Calculated properties

| compound | symmetry | method | result |
|---|---|---|---|
| LuOI | P4/nmm, no. 129 | r2SCAN+D4 | density 7.67 g/cm³; energy above competing phases -80 meV/atom |
| Lu2ScTe3 | R-3 | DFT-r2SCAN | density 7.95 g/cm³; cohesive energy 4.56 eV/atom; states at Fermi level 0.61 per eV per atom |
| SrCaLu2O5 | Cmcm, no. 63 | DFT-r2SCAN | density 7.28 g/cm³; energy above competing phases 25 meV/atom; cohesive energy 6.49 eV/atom |
| RbScSiO4 | P63, no. 173 | DFT-r2SCAN | density 3.04 g/cm³; energy above competing phases 33 meV/atom; cohesive energy 6.07 eV/atom |
| LaPt2Tl | Pmma, no. 51 | DFT-r2SCAN | density 13.27 g/cm³; energy above competing phases 24 meV/atom; cohesive energy 5.21 eV/atom; states at Fermi level 0.45 per eV per atom |
| CaNiIn4 | Cmcm | DFT-PBE | density 6.67 g/cm³; energy above competing phases -5 meV/atom; cohesive energy 2.95 eV/atom; states at Fermi level 0.38 per eV per atom |
| Mg2NiIrO6 | P-1, no. 2 | r2SCAN+U | density 6.11 g/cm³; energy above competing phases 64 meV/atom |
| PdNb2S5 | Cmcm, no. 63 | r2SCAN+rVV10 | density 4.55 g/cm³; energy above competing phases 98 meV/atom; cohesive energy 5.12 eV/atom |
| ScSn2NbO6 | Pc, no. 7 | r2SCAN+rVV10 | density 5.69 g/cm³; energy above competing phases 114 meV/atom; cohesive energy 6.02 eV/atom |
| CaTeO3 | P63mc, no. 186 | DFT-PBE | density 3.63 g/cm³; energy above competing phases 43 meV/atom; cohesive energy 4.65 eV/atom |
| ZnBe2MoN4 | Pc, no. 7 | DFT-r2SCAN | density 4.98 g/cm³; cohesive energy 4.94 eV/atom |
| Au3NbTe4 | P-43m, no. 215 | r2SCAN+rVV10 | density 8.29 g/cm³; energy above competing phases -2 meV/atom; cohesive energy 3.77 eV/atom |